Calculated properties

DFT (r2SCAN) predicts that orthorhombic Y2PtSi3 [No. 69] has a formation energy of -1.09 eV per atom.

DFT (r2SCAN) predicts that tetragonal Ni9Bi [No. 123] has a density of 9.23 g/cm³, an energy above competing phases of 33 meV/atom, a cohesive energy of 4.38 eV/atom and a states at Fermi level of 1.17 per eV per atom.

DFT (r2SCAN) predicts that CsYCd3Te5 [R3m] has a density of 5.34 g/cm³, an energy above competing phases of 23 meV/atom and a cohesive energy of 2.93 eV/atom.

DFT-PBE predicts that Ni3Sn-type ZrNi3 has a formation energy of -0.48 eV per atom.

DFT (r2SCAN) predicts that GdPd3H [P4mm] has a volume of 14.4 Å³ per atom.

r²SCAN+U predicts that rhombohedral LiMnCl3 [No. 161] has a volume of 20.5 Å³ per atom.

DFT (r2SCAN) predicts that MgBeSi2N4 [Pc] has a magnetic moment of 0.00 μB per atom.

optB86b-vdW gives TlH2PO4 [P1] a formation energy of -1.59 eV per atom.

DFT (r2SCAN) gives rhombohedral Sr2As [No. 166] a magnetic moment of 0.00 μB per atom.

r²SCAN+U gives tetragonal KCo2F7 [No. 139] a magnetic moment of 0.00 μB per atom.

DFT (r2SCAN) gives trigonal Sm2O2Se [No. 164] a formation energy of -3.37 eV per atom.

DFT (r2SCAN) predicts that orthorhombic LiCeOs2B8 [No. 38] has a magnetic moment of 0.00 μB per atom.